Calculations on the reaction ZnCl* + F* + SiCl4(g) → ZnCl2* + SiFCl3(g) at a top Zn atom (originally bonded to 5 F) on ZnF2(110) surface (1.65 nm² cell) with rev-vdW-DF2//r²SCAN+rVV10 (remark: not checked against measurements; a state may be metastable) yield a reaction energy of the ligand uptake step of -0.74 eV.

Calculations on the reaction Hf* + Cl* + HCOOH(g) → Hf(HCOO)* + HCl(g) at a top Hf atom (originally bonded to 4 O and 3 Cl) on chlorine-terminated m-HfO2(-111) with a Cl surface density of 9.2 nm⁻² (1.31 nm² cell) with r²SCAN+rVV10 (remark: not checked against measurements; a state may be metastable; includes the strain of a crowded layer; may include a rearrangement of the surface) yield a reaction energy of the ligand uptake step of -0.75 eV.

With HSE06-D3(BJ)//r²SCAN+rVV10, we obtain for the reaction Al(hfac)2* + F* + Hhfac(g) → Al(hfac)3* + HF(g) at a top Al atom (originally bonded to 2 O and 2 F) on a-Al2O3 with an areal fluorine density of 7.2×10¹⁴ cm⁻² (1.11 nm² cell) (remark: not checked against measurements; a state may be metastable; crowded by its periodic images; one patch of a glass that a learned potential made; the surface is metastable, as it has a lower form) a reaction energy of the ligand uptake step of 1.05 eV.

With r²SCAN+rVV10, we obtain for the reaction Ga* + F* + Htfac(g) → Ga(tfac)* + HF(g) (tfac = trifluoroacetylacetonate) at a top Ga atom (originally bonded to 3 F and 2 O) on surface-fluorinated β-Ga2O3(010), 11.6 F nm⁻² (1.37 nm² cell) (remark: not checked against measurements; a state may be metastable; the surface is metastable, as it has a lower form) a reaction energy of the ligand uptake step of -0.88 eV.

With HSE06-D3(BJ)//r²SCAN+rVV10, we obtain for the reaction Hf* + F* + HI(g) → HfI* + HF(g) at the added Hf atom (originally bonded to 6 F) on HfF4(100) with a single extra HfF4 formula unit (1.52 nm² cell) (remark: not checked against measurements) a reaction energy of the ligand uptake step of 0.13 eV.

With ωB97M-V//r²SCAN+rVV10, we obtain for the reaction Zn* + Hacnac(g) → Zn(acnac)* + H* (on O) (acnac = 4-iminopent-2-en-2-olate) at a top Zn atom (originally bonded to 3 O) on pristine wurtzite ZnO(10-10) (1.34 nm² cell) (remark: not checked against measurements) a reaction energy of the ligand uptake step of -2.23 eV.

With r²SCAN+rVV10, we obtain for the reaction Ti(HCOO)2* + HCOOH(g) → Ti(HCOO)3* + H* (on O) at a top Ti atom (originally bonded to 5 O) on clean anatase TiO2(101) (1.55 nm² cell) (remark: not checked against measurements; a state may be metastable) a reaction energy of the ligand uptake step of -0.88 eV.

With RPBE//r²SCAN+rVV10, we obtain for the reaction Zr* + F* + Hhfac(g) → Zr(hfac)* + HF(g) at a top Zr atom (originally bonded to 6 F) on β-ZrF4(-111) (1.80 nm² cell) (remark: not checked against measurements) a reaction energy of the ligand uptake step of 0.65 eV.